At the HSE06 on r2SCAN geometries level, a Ga atom (bonded to 5 O at 1.89 to 2.05 Å) in amorphous indium-gallium oxide (1:5 In:Ga) (quenched sample no. 1, free of defects) (remark: such values missed their lab check; a learned potential made the glass) shows a ⁷¹Ga C_Q of 15.9 MHz.
According to LAK on r2SCAN geometries, a Ga atom (bonded to 4 O at 1.81 to 1.88 Å) (the lower in coupling of 2 such) in amorphous In-Ga-Zn oxide (In:Ga:Zn = 3:1:2) (defect-free, quenched sample 4) (remark: such values missed their lab check; a learned potential made the glass) has a ⁷¹Ga C_Q of 13.3 MHz.
At the r2SCAN level, a Ga atom (bonded to 4 O; 2.96 Å from the defect) at an O vacancy holding one H (charge +1; as H on metal; the missing O was bonded to 2 In and 1 Zn; nearest metals Zn at 1.9 Å, In at 2.1 Å, In at 2.3 Å, Ga at 3.2 Å and Ga at 3.3 Å) in amorphous InGaZnO4 quenched at 270 K/ps (remark: such values missed their lab check; a learned potential made the glass) shows a ⁷¹Ga C_Q of -13.9 MHz and a quadrupolar asymmetry of 0.57.
At the LAK on r2SCAN geometries level, a Ga atom (bonded to 4 O at 1.85 to 1.93 Å) in amorphous indium-gallium oxide (1:2 In:Ga) (quenched sample no. 2, free of defects) (remark: such values missed their lab check; a learned potential made the glass) shows a ⁷¹Ga C_Q of 15.2 MHz.
At the HSE06 on r2SCAN geometries level, a Ga atom (bonded to 5 O; 3.31 Å from the defect) at an O vacancy holding one H (charge -1; as H on metal; the missing O was bonded to 2 In and 2 Zn; nearest metals In at 2.1 Å, Zn at 2.2 Å, Zn at 2.3 Å, In at 2.4 Å and In at 2.8 Å) in non-crystalline In–Ga–Zn oxide with [In]:[Ga]:[Zn] = 4:2:3 (remark: such values missed their lab check; a learned potential made the glass; it may ionize in a larger cell; metals trap two of the electrons, and in HSE06 such forms are almost never as stable as charge +1) shows a ⁷¹Ga C_Q of 16.2 MHz.
At the r2SCAN with semicore states level, a Ga atom (bonded to 4 O at 1.82 to 1.98 Å) in amorphous gallium-zinc oxide (2:1 Ga:Zn) (quenched sample no. 2, free of defects) (remark: such values missed their lab check; a learned potential made the glass) shows a ⁷¹Ga C_Q of 28.9 MHz.
At the HSE06 on r2SCAN geometries level, a Ga atom (neighbours O at 1.83, 1.85 and 1.92 Å; H at 1.57 Å; nearest metal Ga at 2.88 Å; 1.57 Å from the defect) at an O vacancy holding one H (charge -1; as H on metal; the missing O was bonded to 1 In and 3 Ga; nearest metals Ga at 1.8 Å, Ga at 2.2 Å, In at 2.2 Å, Ga at 2.4 Å and Ga at 3.0 Å) in amorphous In-Ga-Zn oxide (In:Ga:Zn = 1:3:2) (remark: such values missed their lab check; a learned potential made the glass; metals trap two of the electrons, and in HSE06 such forms are almost never as stable as charge +1; includes a lasting rearrangement of the glass) shows a ⁷¹Ga C_Q of 21.0 MHz and a quadrupolar asymmetry of 0.48.
At the HSE06 on r2SCAN geometries level, a Ga atom (bonded to 4 O at 1.84 to 1.87 Å) (the higher in coupling of 2 such) in amorphous gallium-zinc oxide (5:1 Ga:Zn) (quenched sample no. 2, free of defects) (remark: such values missed their lab check; a learned potential made the glass) shows a ⁷¹Ga C_Q of 14.0 MHz.
According to LAK on r2SCAN geometries, a Ga atom (bonded to 4 O and 1 H; to 4 O without the defect; 2.18 Å from the defect) at interstitial H (charge -1; as H on metal; nearest metals Ga at 1.6 Å, Ga at 2.2 Å, Ga at 3.0 Å, Zn at 3.1 Å and Zn at 3.3 Å) in amorphous gallium-zinc oxide (1:1 Ga:Zn) (remark: such values missed their lab check; a learned potential made the glass; usually not the lowest form at this charge) has a ⁷¹Ga C_Q of 26.7 MHz.
At the HSE06 on r2SCAN geometries level, a Ga atom (bonded to 4 O; 3.63 Å from the defect) at an O vacancy holding two H (charge +2; as one H on metal and a hydroxyl; the missing O was bonded to 1 Ga and 3 Zn; nearest metals Ga at 1.8 Å, Zn at 2.1 Å, Zn at 2.3 Å, Zn at 2.8 Å and Zn at 3.3 Å) in non-crystalline In–Ga–Zn oxide with [In]:[Ga]:[Zn] = 1:3:6 (remark: such values missed their lab check; a learned potential made the glass; the structure isn't a minimum in HSE06) shows a ⁷¹Ga C_Q of 17.3 MHz.
At the LAK on r2SCAN geometries level, a Ga atom (bonded to 4 O; 3.34 Å from the defect) at interstitial H (charge +1; as a hydroxyl; nearest metals Ga at 2.4 Å, In at 2.7 Å, In at 2.8 Å, Ga at 3.1 Å and Ga at 3.3 Å) in amorphous indium-gallium oxide (1:1 In:Ga) (remark: such values missed their lab check; a learned potential made the glass; the sign means little, as η is near 1) shows a ⁷¹Ga C_Q of -4.0 MHz.
According to HSE06 on r2SCAN geometries, a Ga atom (bonded to 4 O; 3.79 Å from the defect) at interstitial H (charge -1; as a hydroxyl; nearest metals In at 2.5 Å, Zn at 2.6 Å, Ga at 2.6 Å, In at 2.6 Å and In at 3.0 Å) in non-crystalline In–Ga–Zn oxide with [In]:[Ga]:[Zn] = 2:1:1 (remark: such values missed their lab check; a learned potential made the glass; it may ionize in a larger cell; metals trap two of the electrons, and in HSE06 such forms are almost never as stable as charge +1; includes a lasting rearrangement of the glass) has a ⁷¹Ga C_Q of 8.1 MHz.